DFT results

We ran HSE06 on monoclinic Mo₃Ta₂Lu₂Ca₃O₂₀ (C2/c, #15) and found that its net magnetization is 0.00 μB/atom.

We ran Boltzmann equation in PET-MAD, on a structure that the potential relaxed and DFT didn't on BeHfMo3O8 (P63mc) (temperature: 300) and found that its proportion of lattice thermal conductivity due to interband phonon tunnelling at room temperature (Boltzmann transport, machine-learned interatomic potential) is 2.79 %, its proportion of heat-carrying phonon scattering due to 4-phonon interactions at room temperature (Peierls-Boltzmann equation, machine-learning force field) is 4.3 %, its κ-weighted median phonon MFP (MLIP, BTE, 300 K) is 64.7 nm, its lattice thermal conductivity along the a axis at room temperature from the Boltzmann transport equation with a machine learning interatomic potential is 7.53 W/mK, its phononic thermal conductivity κph parallel to the crystallographic b axis at room temperature from the BTE with a machine learning potential (MLP) is 7.53 W/mK and its lattice thermal conductivity along the c axis at room temperature (BTE, MLIP) is 5.82 W/mK.

When the (114) face of tetragonal Be₂Au₂Cu₄Te₃ (P4̄m2, #115) is calculated with r2SCAN, the surface energy σ is 0.48 J m⁻².

We ran r2SCAN+U on orthorhombic NiMg₂O₄ (Imma, #74) and found that its mean atomic volume is 10.0 Å³/atom.

We ran Meep, on r2SCAN+U with the gap of HSE06 on tetragonal VRhO₄ (I4₁md, #109) and found that its polarization contrast ratio of the wire grid at a wavelength of 365 nm is 19.0 dB and its wire grid polariser transmission at 365 nm is 66 %.

When triclinic Hg₃MgAs₁₆ (P1, #1) (temperature: 600, bands: hse06, carriers: electrons, doping: 19) is calculated with perturbation theory (r2SCAN), the high-frequency dielectric constant ε∞ used in the AMSET calculation is 14.3.

We ran r2SCAN on the (0001) face of trigonal Al₄ThC₄ (P3̄m1, #164) and found that its surface energy σ is 1.28 J m⁻².

When NaCd12In (P-6) is calculated with r2SCAN, the net magnetization is 0.00 μB/atom.